Calculated properties

compound & symmetry & system & method & remark & result \\
\hline
non-crystalline In-Zn oxide of metal composition In:Zn = 1:2 & - & O atom (bonded to 3 In; 3.58 Å from the defect) at an O vacancy holding one H (charge -1; as H on metal; the missing O was bonded to 2 In and 2 Zn; nearest metals Zn at 1.9 Å, In at 2.1 Å, Zn at 2.4 Å, In at 2.5 Å and Zn at 2.9 Å) & HSE06 on r²SCAN geometries & such values missed their lab check; a learned potential made the glass; it may ionize in a larger cell; metals trap two of the electrons, and in HSE06 such forms are almost never as stable as charge +1; includes a lasting rearrangement of the glass & ¹⁷O C_Q 5.44 MHz \\
non-crystalline Ga-Zn oxide of metal composition Ga:Zn = 5:1 & - & Ga atom (bonded to 4 O; 3.94 Å from the defect) at an O vacancy holding one H (charge +1; as H on metal; the missing O was bonded to 3 Ga; nearest metals Ga at 1.6 Å, Ga at 2.0 Å, Ga at 3.0 Å, Ga at 3.1 Å and Zn at 3.3 Å) & r²SCAN & not checked against measurements; a learned potential made the glass; includes a lasting rearrangement of the glass; without the cell's charged background, about 0.2 eV higher per unit of positive charge; with the core hole its sign may differ & initial-state contribution to the Ga 1s binding energy shift from the average over Ga atoms in the defect-free film 0.02 eV; initial-state chemical shift of the Ga 1s XPS binding energy from the same atom's defect-free value -0.11 eV \\
bare β-Mo$_2$N-type tetragonal W$_2$N(001) & - & ordered monolayer of the carboxylic acid C9H18O2 (R-COOH → RCOO* + ½ H2, R = octyl), Γ = 3.64 molecules nm⁻², 2/cell & r²SCAN+rVV10 on rev-vdW-DF2 geometries & not checked against measurements; the uncoated surface has a lower, rebuilt form & monolayer formation energy per molecule from the uncoated substrate and the vapor (negative values favorable) -3.55 eV \\
the aqueous cleavage of the Si-O bond of Si(OH)3-OSn(OH)3 (a cluster model of a silicate of Sn) by OH⁻ & - & 3 further explicit waters, etchant at 1 mol/L, associative path & ωB97M-V/C-PCM//B3LYP-D4 & this method missed its lab check; the change with temperature is unreliable; the metal has fewer neighbors than in many solids, so may react far more easily than its film; the metal may hold too few waters; forms with a further bridge, which can be much lower, were left out & per-bond log10 TST rate (rate in s⁻¹) for 1 M etchant at T = 80 °C 1.9 \\
β-trisilicon tetranitride & P6$_3$/m, #176 & Mg$_\text{Si}$–Si$_\text{N}$ center, charge -2, spin 1/2, on the N site with 3 Si at a mean 1.74 Å, about Cs symmetry, nucleus: N with 2 Si at 1.65 to 1.66 Å and 1 Mg at 1.95 Å, 2.8 Å from the atom with the most spin, mean of 2 alike & HSE & - & net p-electron spin within the atom's projector augmented-wave sphere 0.032 electrons \\
Zr adatom on Ru(0001) & - & - & GGA-PBEsol & the same calculation in r2SCAN+rVV10 missed its lab check on barriers & ΔE$_{hop}$, easy direction 0.386 eV \\
Ruddlesden-Popper Sr5Ti4O13 with 1 Ca for Sr in 2 formula units & - & stress-free, space group P1, the ideal Ruddlesden-Popper cell's axes a ≤ b, single domain at 0 K and fixed strain & DFT-LDA & the same calculation in r2SCAN+rVV10 missed its lab check; functionals disagree over twofold along one direction; the cell is polar, so this may be a frozen ferroelectric's response & directionally averaged static relative permittivity ε$_r$ 150; a-axis static dielectric constant 230; b-axis static dielectric constant 172; ε$_c$(0) 46.7 \\
an As dangling bond (backed by two Ga and one In) with S in place of the As near the interface of Al2O3 on In0.5Ga0.5As(110) & - & 0.6 Å into the In0.5Ga0.5As from interface 1, the upper (110) face of In0.5Ga0.5As against Al2O3 & HSE & one site in one model & net magnetic moment (spin only) in charge state 0 0.00 Bohr magnetons; shortest bond distance from the S atom, to a neighbouring Ga, charge state 0 2.279 Å; IAO charge on the sulfur atom (q = 0) -0.38 e \\
gaseous HfF(NMe2)2 & - & name: bis(dimethylamido)fluorohafnium & binary-encounter-Bethe (BEB) theory on G0W0 levels//ωB97X-D3(BJ) & not checked against measurements & total electron-impact ionization cross section Q$_{ion}$(8 eV) 0.471 Å²; total electron-impact ionization cross section Q$_{ion}$(10 eV) 1.37 Å²; total electron-impact ionization cross section Q$_{ion}$(12 eV) 2.47 Å²; total electron-impact ionization cross section Q$_{ion}$(15 eV) 4.58 Å²; total electron-impact ionization cross section Q$_{ion}$(20 eV) 9.47 Å²; total electron-impact ionization cross section Q$_{ion}$(30 eV) 16.5 Å² \\
tetragonal hafnium(IV) silicate & I4$_1$/amd, #141 & F$_\text{O}$–F$_\text{O}$ center, charge +1, spin 1/2, about C2 symmetry, nucleus: Hf with 8 O at 2.11 to 2.31 Å, 5.52 Å from the atom with the most spin, mean of 2 alike & HSE & this charge is never the stable one; the isotropic part lacks core polarization & ¹⁷⁷Hf A-tensor eigenvalue of smallest magnitude 2.15 MHz; intermediate-magnitude principal value of the ¹⁷⁷Hf hyperfine tensor 2.17 MHz; largest-magnitude principal value of the ¹⁷⁷Hf hyperfine tensor 2.51 MHz \\
α-cristobalite SiO$_2$(101) surface, reconstructed and NH$_2$-decorated, after 2.5 HCl/nm² have adsorbed & - & 1.63 nm² supercell & HSE06//r²SCAN+rVV10 & the surface is metastable, as it has a lower form & E$_{vac}$(modified) − E$_{vac}$(unmodified), each relative to the potential deep in the slab 1.33 eV \\
amorphous Ga-Zn oxide (Ga:Zn = 1:5) & - & O atom (bonded to 2 Ga and 1 Zn; 2.88 Å from the defect) at an O vacancy (charge +2; the missing O was bonded to 1 Ga and 3 Zn; nearest metals Zn at 2.2 Å, Zn at 2.4 Å, Zn at 2.8 Å, Ga at 2.9 Å and Ga at 3.1 Å) & r²SCAN & not checked against measurements; a learned potential made the glass; includes a lasting rearrangement of the glass; without the cell's charged background, about 0.2 eV higher per unit of positive charge; with the core hole its sign may differ & initial-state contribution to the O 1s binding energy shift from the average over O atoms in the defect-free film 0.27 eV; initial-state chemical shift of the O 1s XPS binding energy from the same atom's defect-free value 0.25 eV \\
cubic ordered In$_{0.25}$Al$_{0.75}$P & P-43m, #215 & Ge$_\text{Al}$ defect, ordered alloy & DD-RSH-CAM & a lower state may be missing; this method missed its lab check on levels & E$_{ZPL}$ (hole capture, initial charge 0) 2.21 eV; relaxation energy for hole capture in charge state 0 0.22 eV; ⟨ħω⟩ (h⁺ capture, initial q = 0) 41 meV; S (Huang–Rhys, lower bound) for h⁺ capture at q = 0 5.4; classical barrier height E$_b$ for nonradiative h⁺ capture at q = 0 4.53 eV; PL peak position for radiative hole capture by the 0 charge state 1.99 eV \\
the reaction Mo(cyclo[CCHCHCHCHCH])(C6H6)* → Mo(C6H6)* + cyclo[CCHCHCHCHCH]* on Mo/Si-terminated tetragonal MoSi2(110) & - & - & r²SCAN+rVV10//rev-vdW-DF2 & the same calculation in rev-vdW-DF2 missed its lab check & energy barrier for the surface reaction from the adsorbed initial state 0.81 eV \\
non-crystalline In–Ga–Zn oxide with [In]:[Ga]:[Zn] = 1:4:1 & - & O atom (bonded to 2 Ga and 1 Zn at 1.81 to 1.96 Å), pristine, quenched model 5 & HSE06 on r²SCAN geometries & such values missed their lab check; a learned potential made the glass & ¹⁷O C_Q 6.29 MHz \\
gas-phase ion-pair formation e⁻ + S(OtBu)2 → S(OtBu)⁻ + OtBu⁺ (rearranged) + e⁻ & - & - & ωB97M-V//ωB97X-D3(BJ) & not checked against measurements & minimum energy thermochemically required for the reaction at 0 K 7.01 eV \\
alpha-quartz germanium(IV) oxide & P3$_1$21, #152 & P$_\text{Ge}$–V$_\text{Ge}$ center, charge -1, C1 symmetry, local vibrational mode: the 3rd highest of 6 found about its light atoms, in a phonon gap & r²SCAN & further local modes may be missing & fraction of the mode's kinetic energy localized on the defect's P atom 0.29; mode kinetic energy fraction on O at 1.59 Å from the defect's P 0.21; mode kinetic energy fraction on O at 1.60 Å from the defect's P 0.20; mode kinetic energy fraction on O at 1.56 Å from the defect's P 0.14; mode KE fraction on one nearby Ge 0.05; inclination to the c axis of the motion of the phosphorus atom in the defect 53 deg \\
Si$_2$H$_6$* → SiH$_3$SiH$_2$* + H* on Si-terminated tetragonal WSi$_2$(112) with 14.5 preadsorbed Si atoms/nm² & - & supercell area of 1.24 nm² & rev-vdW-DF2 & this method missed its lab check on clean surfaces' barriers; the surface itself rearranges; the layer rearranges into a lower form than its reference; an adsorbed state may be short-lived; the search may have missed a lower arrangement of the layer & energy barrier for the surface reaction from the adsorbed initial state 0.36 eV \\
a-InGaZnO$_4$ terminated by OH at an areal density of 6.9 nm⁻² & - & band of the C-C stretch of CH3 bonded to C (mixed with the rock of CH3 bonded to C; antisymmetric N-C stretch of CH2 bonded to C and N; the higher in wavenumber of 2 such; one mode per cell) at the reacting site before the step O-SiH2(NEt2)* + H2O → O-SiH2(OH)* + HNEt2 (earlier: SiH2(NEt2)2 binds at O-H and loses NEt2 as HNEt2), 1.2 nm² surface cell & GGA-PBEsol & not checked against measurements; one small patch, and a learned potential made the glass & infrared intensity per cell for polarization perpendicular to the surface 0.1 km/mol \\
hydroxylated m-HfO$_2$(001) with 7.6 bridging OH/nm² & - & band of the O-H stretch of OH bonded to two Hf (one mode per cell) at the reacting site after the step O-H* + MoO2Cl2 → O-MoO2Cl* + HCl, 1.1 nm² surface cell & GGA-PBEsol & not checked against measurements; the product may have lower forms & infrared intensity per cell for polarization perpendicular to the surface 32 km/mol \\
cubic ZnNi$_2$Ge & Fm-3m, #225 & - & PBEsol + Boltzmann transport & the same calculation in r2SCAN missed its lab check & phonon-limited electrical resistivity at 295 K 16.5 uOhm cm; phonon-limited electrical resistivity at 373 K 21.1 uOhm cm \\
Al vacancy in the vicinity of the a-InGaZnO$_4$/a-Al$_2$O$_3$ interface & - & 1.8 Å deep in a-Al$_2$O$_3$, measured from interface 1 & HSE & one site in one model; shallow levels aren't counted; includes a wider rearrangement of the stack & lowest-formation-energy charge state with the Fermi level at the valence band edge of amorphous InGaZnO$_4$ 0.00 e; defect charge state with the Fermi level at the conduction band edge of amorphous InGaZnO$_4$ -3 e \\
hydroxylated wurtzite ZnO(0001), with 5.6 bridging OH per nm² & - & surface O atom (bonded to 3 Zn, and to Sn of the adsorbate; level with the adsorbate-free surface's top heavy atom) beside the adsorbed product of the step O-H* + SnMe4 → O-SnMe3* + CH4, coverage 0.92 per nm² & PBEsol ΔSCF on r²SCAN+rVV10 geometries & its lab check passed, but had no case like this; the slab has an unscreened polarization field; the slab's own field lowers the top's lines by roughly 0.2 eV against the substrate's; the product may have lower forms & O 1s core ionization energy (relative to the vacuum level of the surface with no adsorbate, calibrated using one experimental peak) 533.47 eV; binding energy offset of the oxygen 1s photoemission peak from the substrate's own peak -0.06 eV \\
orthorhombic lead(II) zirconate & Pbam, #55 & K$_\text{Zr}$ defect, chemical potentials referenced to the elemental phases & r²SCAN with HSE06 band edges & not converged with the cell's size; not checked against measurements & energy of defect formation with the Fermi level at the gap centre 7.60 eV; ground-state defect charge for E$_F$ − E$_V$ = E$_g$/2 -3 e \\